Calculated properties

According to r2SCAN+rVV10, tricarbonyl(trimethylenemethane)ruthenium adsorbed on a full inhibitor layer of 1,2-ethanedithiol (bound by ethanedithiol → C2H5S2* + ½ H2; 3.4 per nm²) on bare TiN(100) (1.78 nm² cell) (remark: not checked against measurements; its electronic state is in doubt; the reference layer relaxed to a lower form) has a non-dissociative adsorption energy (negative if bound) of -0.52 eV.
At the rev-vdW-DF2//r2SCAN+rVV10 level, Mo(CO)6 adsorbed on clean Ta(110) (lateral cell area: 1.23 nm²) (remark: this method missed its lab check on desorption; a bond of the adsorbed molecule is much longer than in the gas) shows a non-dissociative adsorption energy (negative if bound) of -7.39 eV.
At the optB88-vdW//r2SCAN+rVV10 level, bis(acetylacetonato)dioxomolybdenum adsorbed on a full inhibitor layer of acetylacetone (enol) (bound by Hacac + OH* → C5H7O2* + H2O; 3.6 per nm²) on amorphous Al2O3 with 7.2 OH per nm² (1.11 nm² cell) (remark: not checked against measurements; crowded by its periodic images; one patch of a glass that a learned potential made; the slab has a lower form) shows a non-dissociative adsorption energy (negative if bound) of -1.05 eV.
According to rev-vdW-DF2//r2SCAN+rVV10, bis(acetylacetonato)dicarbonylruthenium adsorbed on a full inhibitor layer of acetic acid (bound by AcOH → C2H3O2* + ½ H2; 7.6 per nm²), less one molecule per cell, on bare Ru(0001) (1.57 nm² cell) (remark: not checked against measurements) has a non-dissociative adsorption energy (negative if bound) of -0.75 eV.